Compound & Functional & Most stable charge state for E$_{F}$ at midgap [e] \\
\hline
free-standing 2H-WSe$_{2}$ monolayer with Ru at the Se site & rev-vdW-DF2 & 0.00 \\